First-principles data

We ran GGA-PBEsol on YHf2Zr3N6 in C2/m and found that its lowest zone-center optical phonon frequency (negative if imaginary) is 114.3 1/cm.